{"formula": "SnSi₄C₅", "sg": "P3m1", "case": "neutral V_{Si} center (site 3 of 4), relative to the pure elements, supercell of 30 atoms", "xc": "LAK", "remark": "doubtful: it includes the strain energy of another functional's geometry", "E_form [eV]": 7.3}
{"formula": "cubic SrF₂", "case": "(111) slab, 13.3 Å thin film", "xc": "PBEsol+D3(BJ)", "surface energy [J/m^2]": 0.7, "expt.": "surface energy 0.356 J/m² (single crystal, (111) face, cleavage)"}
{"formula": "ReP₃", "sg": "Pnma", "case": "(001) slab, 12.9 Å thin film", "xc": "PET-OMAD-S (machine-learned potential)", "surface energy [J/m^2]": 2.1}
{"formula": "Hf₃S₄Se₂", "sg": "Cm", "xc": "MACE-MPA-0+D3(BJ) (machine-learned potential)", "wavenumber of the lowest-lying optical phonon at the Brillouin zone centre (negative if imaginary) [cm-1]": 47.00}
{"formula": "Zr₂N", "sg": "P4₂/mnm", "case": "Se_{N} center, sublattice concentration 1/8", "xc": "LAK", "density of states within about 0.4 eV of the Fermi energy [states/eV per atom]": 0.407}
{"formula": "Pt₃Te₂", "sg": "I4/mmm", "case": "ultrathin sheet, 1L nanosheet", "xc": "rev-vdW-DF2", "remark": "doubtful: it includes the strain energy of another functional's geometry", "formation energy per atom [eV atom⁻¹]": 0.1}
{"formula": "L10 NiFe", "sg": "P4/mmm", "case": "(110) surface, 7.0 Å film", "xc": "DFT-PBEsol", "remark": "doubtful", "degree of spin polarisation around EF [%]": -63.43}
{"formula": "TaMo₂N₃", "sg": "R32", "xc": "rSCAN", "average volume per atom [Å3/atom]": 10}
{"formula": "fcc In", "case": "(111) slab, 10.7 Å thin film", "xc": "DFT-PBE", "electron work function [eV]": 3.7, "expt.": "In (tetragonal, I4/mmm): work function 4.12 eV"}
{"formula": "B2 TiOs", "sg": "Pm-3m", "case": "neutral V_{Ti} center, 32-atom supercell", "xc": "TPSS", "density of states within about 0.4 eV of the Fermi energy [states/eV per atom]": 0.378}
{"formula": "GeSSe", "sg": "P2/m", "case": "ultrathin sheet, 3-layer slab", "xc": "DFT (r2SCAN)", "EA [eV]": 5.8}
{"formula": "CdMnSe₂", "sg": "Cm", "xc": "DFT (r2SCAN)", "largest atomic spin magnetic moment [μ_B]": 4.306}